Simulation summary

When monoclinic ordered Mg0.4Cd0.2Zn0.4Se in C2, No. 5 (temperature: 900, bands: hse06, carriers: electrons, doping: 19) is calculated with AMSET without the carriers' screening of phonons (r2SCAN's bands fitted to HSE06's, with spin-orbit coupling), the AMSET electron drift mobility at T = 900 K is 53 cm² V⁻¹ s⁻¹, the electron mobility μe at 900 K along the second-highest-mobility axis (AMSET) is 53 cm² V⁻¹ s⁻¹, the relative contribution of polar optical phonons to electron scattering in the pure crystal at 900 K is 96 %, the 1/τ_POP (electrons, pure crystal, 900 K) is 165.6 per ps, the electron drift mobility μ computed using AMSET at a carrier density of 10¹⁹ cm⁻³ and 900 K is 46 cm² V⁻¹ s⁻¹ and the σ (AMSET, ne = 10¹⁹ cm⁻³, T = 900 K) is 73 S/cm.

When orthorhombic Na2UTeO7 in Ama2, No. 40 is calculated with AMSET without the carriers' screening of phonons (r2SCAN's bands fitted to HSE06's, with spin-orbit coupling), the AMSET electron drift mobility at T = 900 K is 0.0 cm² V⁻¹ s⁻¹, the n-type PF_max at 900 K calculated with AMSET is 0.2 μW/(cm K²), the AMSET thermopower at n = 10¹⁹ cm⁻³ and T = 900 K is -613 μV K⁻¹, the peak n-type ZT at 900 K with an assumed lattice thermal conductivity is 0.02, the electron mobility μe at 900 K along the second-highest-mobility axis (AMSET) is 0.0 cm² V⁻¹ s⁻¹ and the 1/τ_POP (electrons, pure crystal, 900 K) is 364.0 per ps.

When cubic ordered Cd0.75Zn0.25S in P-43m, No. 215 is calculated with AMSET without the carriers' screening of phonons (r2SCAN's bands fitted to HSE06's, with spin-orbit coupling), the AMSET electron drift mobility at T = 900 K is 49 cm² V⁻¹ s⁻¹, the n-type PF_max at 900 K calculated with AMSET is 4.1 μW/(cm K²), the AMSET thermopower at n = 10¹⁹ cm⁻³ and T = 900 K is -228 μV K⁻¹, the peak n-type ZT at 900 K with an assumed lattice thermal conductivity is 0.29, the electron mobility μe at 900 K along the second-highest-mobility axis (AMSET) is 49 cm² V⁻¹ s⁻¹ and the 1/τ_POP (electrons, pure crystal, 900 K) is 162.5 per ps.

We ran AMSET without the carriers' screening of phonons (r2SCAN's bands fitted to HSE06's, with spin-orbit coupling) on monoclinic silver zinc indium sulfide Ag2ZnIn2S5 in Cm, No. 8 and found that its AMSET electron drift mobility at T = 900 K is 59 cm² V⁻¹ s⁻¹, its n-type PF_max at 900 K calculated with AMSET is 4.8 μW/(cm K²), its AMSET thermopower at n = 10¹⁹ cm⁻³ and T = 900 K is -229 μV K⁻¹, its peak n-type ZT at 900 K with an assumed lattice thermal conductivity is 0.34, its electron mobility μe at 900 K along the second-highest-mobility axis (AMSET) is 60 cm² V⁻¹ s⁻¹ and its 1/τ_POP (electrons, pure crystal, 900 K) is 131.1 per ps.

We ran AMSET, without screening, in r2SCAN+U with spin-orbit coupling on scheelite strontium tungsten oxide (temperature: 900, carriers: electrons, doping: 19) and found that its AMSET electron drift mobility at T = 900 K is 0.0 cm² V⁻¹ s⁻¹, its AMSET thermopower at n = 10¹⁹ cm⁻³ and T = 900 K is -610 μV K⁻¹ and its n-type PF_max at 900 K calculated with AMSET is 1.1 μW/(cm K²).

We ran AMSET without the carriers' screening of phonons (r2SCAN's bands fitted to HSE06's, with spin-orbit coupling) on orthorhombic zirconium tin selenide ZrSnSe4 in Imm2, No. 44 and found that its AMSET electron drift mobility at T = 900 K is 9 cm² V⁻¹ s⁻¹, its n-type PF_max at 900 K calculated with AMSET is 27.4 μW/(cm K²), its AMSET thermopower at n = 10¹⁹ cm⁻³ and T = 900 K is -531 μV K⁻¹, its peak n-type ZT at 900 K with an assumed lattice thermal conductivity is 1.33, its electron mobility μe at 900 K along the second-highest-mobility axis (AMSET) is 1 cm² V⁻¹ s⁻¹ and its 1/τ_POP (electrons, pure crystal, 900 K) is 311.2 per ps.

We ran AMSET without the carriers' screening of phonons (r2SCAN's bands fitted to HSE06's, with spin-orbit coupling) on spinel CdIn2O4 in Fd-3m and found that its AMSET electron drift mobility at T = 900 K is 29 cm² V⁻¹ s⁻¹, its n-type PF_max at 900 K calculated with AMSET is 3.2 μW/(cm K²), its AMSET thermopower at n = 10¹⁹ cm⁻³ and T = 900 K is -242 μV K⁻¹, its peak n-type ZT at 900 K with an assumed lattice thermal conductivity is 0.23, its electron mobility μe at 900 K along the second-highest-mobility axis (AMSET) is 29 cm² V⁻¹ s⁻¹ and its 1/τ_POP (electrons, pure crystal, 900 K) is 244.7 per ps.

We ran AMSET without the carriers' screening of phonons (r2SCAN's bands fitted to HSE06's, with spin-orbit coupling) on scheelite-type zirconium orthogermanate and found that its AMSET electron drift mobility at T = 900 K is 2 cm² V⁻¹ s⁻¹, its n-type PF_max at 900 K calculated with AMSET is 6.4 μW/(cm K²), its AMSET thermopower at n = 10¹⁹ cm⁻³ and T = 900 K is -537 μV K⁻¹, its peak n-type ZT at 900 K with an assumed lattice thermal conductivity is 0.51, its electron mobility μe at 900 K along the second-highest-mobility axis (AMSET) is 3 cm² V⁻¹ s⁻¹ and its 1/τ_POP (electrons, pure crystal, 900 K) is 463.9 per ps.

When tetragonal Cd5OS4 in I-4m2, No. 119 is calculated with AMSET without the carriers' screening of phonons (r2SCAN's bands fitted to HSE06's, with spin-orbit coupling), the AMSET electron drift mobility at T = 900 K is 45 cm² V⁻¹ s⁻¹, the n-type PF_max at 900 K calculated with AMSET is 3.4 μW/(cm K²), the AMSET thermopower at n = 10¹⁹ cm⁻³ and T = 900 K is -221 μV K⁻¹, the peak n-type ZT at 900 K with an assumed lattice thermal conductivity is 0.26, the electron mobility μe at 900 K along the second-highest-mobility axis (AMSET) is 45 cm² V⁻¹ s⁻¹ and the 1/τ_POP (electrons, pure crystal, 900 K) is 176.1 per ps.

We ran AMSET without the carriers' screening of phonons (r2SCAN's bands fitted to HSE06's, with spin-orbit coupling) on rhombohedral barium molybdenum oxide Ba3Mo2O9 in R-3c, No. 167 and found that its AMSET electron drift mobility at T = 900 K is 0.0 cm² V⁻¹ s⁻¹, its n-type PF_max at 900 K calculated with AMSET is 0.5 μW/(cm K²), its AMSET thermopower at n = 10¹⁹ cm⁻³ and T = 900 K is -595 μV K⁻¹, its peak n-type ZT at 900 K with an assumed lattice thermal conductivity is 0.04, its electron mobility μe at 900 K along the second-highest-mobility axis (AMSET) is 0.0 cm² V⁻¹ s⁻¹ and its 1/τ_POP (electrons, pure crystal, 900 K) is 1418.4 per ps.

We ran AMSET without the carriers' screening of phonons (r2SCAN's bands fitted to HSE06's, with spin-orbit coupling) on tetragonal YVO4 (yttrium vanadate) in I41/amd, No. 141 (temperature: 900, bands: hse06, carriers: electrons, doping: 19) and found that its AMSET electron drift mobility at T = 900 K is 2 cm² V⁻¹ s⁻¹, its electron mobility μe at 900 K along the second-highest-mobility axis (AMSET) is 2 cm² V⁻¹ s⁻¹, its relative contribution of polar optical phonons to electron scattering in the pure crystal at 900 K is 100 %, its 1/τ_POP (electrons, pure crystal, 900 K) is 686.0 per ps, its electron drift mobility μ computed using AMSET at a carrier density of 10¹⁹ cm⁻³ and 900 K is 2 cm² V⁻¹ s⁻¹ and its σ (AMSET, ne = 10¹⁹ cm⁻³, T = 900 K) is 3 S/cm.

When orthorhombic Zn3V2O8 (trizinc divanadate) in Cmce, No. 64 is calculated with AMSET without the carriers' screening of phonons (r2SCAN's bands fitted to HSE06's, with spin-orbit coupling), the AMSET electron drift mobility at T = 900 K is 0.0 cm² V⁻¹ s⁻¹, the n-type PF_max at 900 K calculated with AMSET is 1.4 μW/(cm K²), the AMSET thermopower at n = 10¹⁹ cm⁻³ and T = 900 K is -613 μV K⁻¹, the peak n-type ZT at 900 K with an assumed lattice thermal conductivity is 0.13, the electron mobility μe at 900 K along the second-highest-mobility axis (AMSET) is 0.0 cm² V⁻¹ s⁻¹ and the 1/τ_POP (electrons, pure crystal, 900 K) is 955.4 per ps.

When monoclinic calcium bismuth oxide CaBi2O4 in C2/m, No. 12 is calculated with AMSET without the carriers' screening of phonons (r2SCAN's bands fitted to HSE06's, with spin-orbit coupling), the AMSET electron drift mobility at T = 900 K is 5 cm² V⁻¹ s⁻¹, the n-type PF_max at 900 K calculated with AMSET is 2.8 μW/(cm K²), the AMSET thermopower at n = 10¹⁹ cm⁻³ and T = 900 K is -368 μV K⁻¹, the peak n-type ZT at 900 K with an assumed lattice thermal conductivity is 0.20, the electron mobility μe at 900 K along the second-highest-mobility axis (AMSET) is 6 cm² V⁻¹ s⁻¹ and the 1/τ_POP (electrons, pure crystal, 900 K) is 625.8 per ps.

When orthorhombic lithium mercury iodide LiHgI3 in Cmc21, No. 36 is calculated with AMSET without the carriers' screening of phonons (r2SCAN's bands fitted to HSE06's, with spin-orbit coupling), the AMSET electron drift mobility at T = 900 K is 3 cm² V⁻¹ s⁻¹, the n-type PF_max at 900 K calculated with AMSET is 3.2 μW/(cm K²), the AMSET thermopower at n = 10¹⁹ cm⁻³ and T = 900 K is -412 μV K⁻¹, the peak n-type ZT at 900 K with an assumed lattice thermal conductivity is 0.24, the electron mobility μe at 900 K along the second-highest-mobility axis (AMSET) is 4 cm² V⁻¹ s⁻¹ and the 1/τ_POP (electrons, pure crystal, 900 K) is 745.7 per ps.

When perovskite lanthanum indium oxide is calculated with AMSET without the carriers' screening of phonons (r2SCAN's bands fitted to HSE06's, with spin-orbit coupling), the AMSET electron drift mobility at T = 900 K is 7 cm² V⁻¹ s⁻¹, the n-type PF_max at 900 K calculated with AMSET is 2.3 μW/(cm K²), the AMSET thermopower at n = 10¹⁹ cm⁻³ and T = 900 K is -317 μV K⁻¹, the peak n-type ZT at 900 K with an assumed lattice thermal conductivity is 0.17, the electron mobility μe at 900 K along the second-highest-mobility axis (AMSET) is 7 cm² V⁻¹ s⁻¹ and the 1/τ_POP (electrons, pure crystal, 900 K) is 522.3 per ps.

When rhombohedral Ga3O3(AsO4) in R3m, No. 160 is calculated with AMSET without the carriers' screening of phonons (r2SCAN's bands fitted to HSE06's, with spin-orbit coupling), the AMSET electron drift mobility at T = 900 K is 13 cm² V⁻¹ s⁻¹, the n-type PF_max at 900 K calculated with AMSET is 2.3 μW/(cm K²), the AMSET thermopower at n = 10¹⁹ cm⁻³ and T = 900 K is -274 μV K⁻¹, the peak n-type ZT at 900 K with an assumed lattice thermal conductivity is 0.17, the electron mobility μe at 900 K along the second-highest-mobility axis (AMSET) is 13 cm² V⁻¹ s⁻¹ and the 1/τ_POP (electrons, pure crystal, 900 K) is 385.1 per ps.

When tetragonal ordered Mg0.25Hg0.25Zn0.5Se in I-42m, No. 121 is calculated with AMSET without the carriers' screening of phonons (r2SCAN's bands fitted to HSE06's, with spin-orbit coupling), the AMSET electron drift mobility at T = 900 K is 59 cm² V⁻¹ s⁻¹, the n-type PF_max at 900 K calculated with AMSET is 3.9 μW/(cm K²), the AMSET thermopower at n = 10¹⁹ cm⁻³ and T = 900 K is -207 μV K⁻¹, the peak n-type ZT at 900 K with an assumed lattice thermal conductivity is 0.28, the electron mobility μe at 900 K along the second-highest-mobility axis (AMSET) is 60 cm² V⁻¹ s⁻¹ and the 1/τ_POP (electrons, pure crystal, 900 K) is 164.2 per ps.

We ran AMSET without the carriers' screening of phonons (r2SCAN's bands fitted to HSE06's, with spin-orbit coupling) on monoclinic BaSe2S in P21, No. 4 (temperature: 900, bands: hse06, carriers: electrons, doping: 19) and found that its AMSET electron drift mobility at T = 900 K is 4 cm² V⁻¹ s⁻¹, its electron mobility μe at 900 K along the second-highest-mobility axis (AMSET) is 4 cm² V⁻¹ s⁻¹, its relative contribution of polar optical phonons to electron scattering in the pure crystal at 900 K is 96 %, its 1/τ_POP (electrons, pure crystal, 900 K) is 507.9 per ps, its electron drift mobility μ computed using AMSET at a carrier density of 10¹⁹ cm⁻³ and 900 K is 4 cm² V⁻¹ s⁻¹ and its σ (AMSET, ne = 10¹⁹ cm⁻³, T = 900 K) is 6 S/cm.

We ran AMSET without the carriers' screening of phonons (r2SCAN's bands fitted to HSE06's, with spin-orbit coupling) on AgBi2Se3Cl in P21/m and found that its AMSET electron drift mobility at T = 900 K is 7 cm² V⁻¹ s⁻¹, its n-type PF_max at 900 K calculated with AMSET is 7.7 μW/(cm K²), its AMSET thermopower at n = 10¹⁹ cm⁻³ and T = 900 K is -400 μV K⁻¹, its peak n-type ZT at 900 K with an assumed lattice thermal conductivity is 0.46, its electron mobility μe at 900 K along the second-highest-mobility axis (AMSET) is 5 cm² V⁻¹ s⁻¹ and its 1/τ_POP (electrons, pure crystal, 900 K) is 366.7 per ps.

When SrW2O6 in C2/m is calculated with AMSET without the carriers' screening of phonons (r2SCAN's bands fitted to HSE06's, with spin-orbit coupling), the AMSET electron drift mobility at T = 900 K is 0.0 cm² V⁻¹ s⁻¹, the n-type PF_max at 900 K calculated with AMSET is 2.2 μW/(cm K²), the AMSET thermopower at n = 10¹⁹ cm⁻³ and T = 900 K is -646 μV K⁻¹, the peak n-type ZT at 900 K with an assumed lattice thermal conductivity is 0.19, the electron mobility μe at 900 K along the second-highest-mobility axis (AMSET) is 0.0 cm² V⁻¹ s⁻¹ and the 1/τ_POP (electrons, pure crystal, 900 K) is 1300.8 per ps.

We ran AMSET without the carriers' screening of phonons (r2SCAN's bands fitted to HSE06's, with spin-orbit coupling) on ScSb3Te6 in R-3m and found that its AMSET electron drift mobility at T = 900 K is 14 cm² V⁻¹ s⁻¹, its n-type PF_max at 900 K calculated with AMSET is 19.7 μW/(cm K²), its AMSET thermopower at n = 10¹⁹ cm⁻³ and T = 900 K is -460 μV K⁻¹, its peak n-type ZT at 900 K with an assumed lattice thermal conductivity is 1.09, its electron mobility μe at 900 K along the second-highest-mobility axis (AMSET) is 21 cm² V⁻¹ s⁻¹ and its 1/τ_POP (electrons, pure crystal, 900 K) is 174.0 per ps.

We ran AMSET without the carriers' screening of phonons (r2SCAN's bands fitted to HSE06's, with spin-orbit coupling) on orthorhombic Y2TeS2 in Immm, No. 71 and found that its AMSET electron drift mobility at T = 900 K is 6 cm² V⁻¹ s⁻¹, its n-type PF_max at 900 K calculated with AMSET is 13.1 μW/(cm K²), its AMSET thermopower at n = 10¹⁹ cm⁻³ and T = 900 K is -477 μV K⁻¹, its peak n-type ZT at 900 K with an assumed lattice thermal conductivity is 0.67, its electron mobility μe at 900 K along the second-highest-mobility axis (AMSET) is 5 cm² V⁻¹ s⁻¹ and its 1/τ_POP (electrons, pure crystal, 900 K) is 405.9 per ps.

When Mg2SnGeN4 in Pc (temperature: 900, bands: hse06, carriers: electrons, doping: 19) is calculated with AMSET without the carriers' screening of phonons (r2SCAN's bands fitted to HSE06's, with spin-orbit coupling), the AMSET electron drift mobility at T = 900 K is 49 cm² V⁻¹ s⁻¹, the electron mobility μe at 900 K along the second-highest-mobility axis (AMSET) is 50 cm² V⁻¹ s⁻¹, the relative contribution of polar optical phonons to electron scattering in the pure crystal at 900 K is 93 %, the 1/τ_POP (electrons, pure crystal, 900 K) is 123.8 per ps, the electron drift mobility μ computed using AMSET at a carrier density of 10¹⁹ cm⁻³ and 900 K is 38 cm² V⁻¹ s⁻¹ and the σ (AMSET, ne = 10¹⁹ cm⁻³, T = 900 K) is 60 S/cm.

We ran AMSET without the carriers' screening of phonons (r2SCAN's bands fitted to HSE06's, with spin-orbit coupling) on ZnIn2GeN4 in I-42m and found that its AMSET electron drift mobility at T = 900 K is 127 cm² V⁻¹ s⁻¹, its n-type PF_max at 900 K calculated with AMSET is 5.9 μW/(cm K²), its AMSET thermopower at n = 10¹⁹ cm⁻³ and T = 900 K is -190 μV K⁻¹, its peak n-type ZT at 900 K with an assumed lattice thermal conductivity is 0.39, its electron mobility μe at 900 K along the second-highest-mobility axis (AMSET) is 127 cm² V⁻¹ s⁻¹ and its 1/τ_POP (electrons, pure crystal, 900 K) is 81.0 per ps.

When trigonal yttrium scandium nitride YSc2N3 in P-3m1, No. 164 is calculated with AMSET without the carriers' screening of phonons (r2SCAN's bands fitted to HSE06's, with spin-orbit coupling), the AMSET electron drift mobility at T = 900 K is 43 cm² V⁻¹ s⁻¹, the n-type PF_max at 900 K calculated with AMSET is 23.3 μW/(cm K²), the AMSET thermopower at n = 10¹⁹ cm⁻³ and T = 900 K is -361 μV K⁻¹, the peak n-type ZT at 900 K with an assumed lattice thermal conductivity is 1.01, the electron mobility μe at 900 K along the second-highest-mobility axis (AMSET) is 43 cm² V⁻¹ s⁻¹ and the 1/τ_POP (electrons, pure crystal, 900 K) is 145.8 per ps.

When tetragonal silver indium tin selenide AgInSnSe4 in I-4, No. 82 is calculated with AMSET without the carriers' screening of phonons (r2SCAN's bands fitted to HSE06's, with spin-orbit coupling), the AMSET electron drift mobility at T = 900 K is 84 cm² V⁻¹ s⁻¹, the n-type PF_max at 900 K calculated with AMSET is 5.7 μW/(cm K²), the AMSET thermopower at n = 10¹⁹ cm⁻³ and T = 900 K is -215 μV K⁻¹, the peak n-type ZT at 900 K with an assumed lattice thermal conductivity is 0.40, the electron mobility μe at 900 K along the second-highest-mobility axis (AMSET) is 91 cm² V⁻¹ s⁻¹ and the 1/τ_POP (electrons, pure crystal, 900 K) is 104.0 per ps.

We ran AMSET without the carriers' screening of phonons (r2SCAN's bands fitted to HSE06's, with spin-orbit coupling) on α-magnesium pyrovanadate and found that its AMSET electron drift mobility at T = 900 K is 0.0 cm² V⁻¹ s⁻¹, its n-type PF_max at 900 K calculated with AMSET is 0.2 μW/(cm K²), its AMSET thermopower at n = 10¹⁹ cm⁻³ and T = 900 K is -693 μV K⁻¹, its peak n-type ZT at 900 K with an assumed lattice thermal conductivity is 0.02, its electron mobility μe at 900 K along the second-highest-mobility axis (AMSET) is 0.0 cm² V⁻¹ s⁻¹ and its 1/τ_POP (electrons, pure crystal, 900 K) is 677.8 per ps.

We ran AMSET without the carriers' screening of phonons (r2SCAN's bands fitted to HSE06's, with spin-orbit coupling) on tetragonal BaU2O7 (barium diuranate) in I41/amd, No. 141 and found that its AMSET electron drift mobility at T = 900 K is 0.0 cm² V⁻¹ s⁻¹, its n-type PF_max at 900 K calculated with AMSET is 0.6 μW/(cm K²), its AMSET thermopower at n = 10¹⁹ cm⁻³ and T = 900 K is -657 μV K⁻¹, its peak n-type ZT at 900 K with an assumed lattice thermal conductivity is 0.06, its electron mobility μe at 900 K along the second-highest-mobility axis (AMSET) is 0.0 cm² V⁻¹ s⁻¹ and its 1/τ_POP (electrons, pure crystal, 900 K) is 2408.7 per ps.

We ran AMSET without the carriers' screening of phonons (r2SCAN's bands fitted to HSE06's, with spin-orbit coupling) on CaSc2O4 in Pnma and found that its AMSET electron drift mobility at T = 900 K is 3 cm² V⁻¹ s⁻¹, its n-type PF_max at 900 K calculated with AMSET is 2.2 μW/(cm K²), its AMSET thermopower at n = 10¹⁹ cm⁻³ and T = 900 K is -409 μV K⁻¹, its peak n-type ZT at 900 K with an assumed lattice thermal conductivity is 0.17, its electron mobility μe at 900 K along the second-highest-mobility axis (AMSET) is 2 cm² V⁻¹ s⁻¹ and its 1/τ_POP (electrons, pure crystal, 900 K) is 642.7 per ps.

When Be2PbGeAs4 in I-4 is calculated with AMSET without the carriers' screening of phonons (r2SCAN's bands fitted to HSE06's, with spin-orbit coupling), the AMSET electron drift mobility at T = 900 K is 144 cm² V⁻¹ s⁻¹, the n-type PF_max at 900 K calculated with AMSET is 30.9 μW/(cm K²), the AMSET thermopower at n = 10¹⁹ cm⁻³ and T = 900 K is -246 μV K⁻¹, the peak n-type ZT at 900 K with an assumed lattice thermal conductivity is 1.01, the electron mobility μe at 900 K along the second-highest-mobility axis (AMSET) is 186 cm² V⁻¹ s⁻¹ and the 1/τ_POP (electrons, pure crystal, 900 K) is 36.9 per ps.

We ran AMSET without the carriers' screening of phonons (r2SCAN's bands fitted to HSE06's, with spin-orbit coupling) on monoclinic ordered Sr0.5Ca0.5O2 in C2, No. 5 and found that its AMSET electron drift mobility at T = 900 K is 1 cm² V⁻¹ s⁻¹, its n-type PF_max at 900 K calculated with AMSET is 3.5 μW/(cm K²), its AMSET thermopower at n = 10¹⁹ cm⁻³ and T = 900 K is -539 μV K⁻¹, its peak n-type ZT at 900 K with an assumed lattice thermal conductivity is 0.27, its electron mobility μe at 900 K along the second-highest-mobility axis (AMSET) is 0.0 cm² V⁻¹ s⁻¹ and its 1/τ_POP (electrons, pure crystal, 900 K) is 1190.1 per ps.

We ran AMSET without the carriers' screening of phonons (r2SCAN's bands fitted to HSE06's, with spin-orbit coupling) on monoclinic YSb3Te6 in P21/m, No. 11 and found that its AMSET electron drift mobility at T = 900 K is 7 cm² V⁻¹ s⁻¹, its n-type PF_max at 900 K calculated with AMSET is 6.0 μW/(cm K²), its AMSET thermopower at n = 10¹⁹ cm⁻³ and T = 900 K is -263 μV K⁻¹, its peak n-type ZT at 900 K with an assumed lattice thermal conductivity is 0.46, its electron mobility μe at 900 K along the second-highest-mobility axis (AMSET) is 6 cm² V⁻¹ s⁻¹ and its 1/τ_POP (electrons, pure crystal, 900 K) is 219.5 per ps.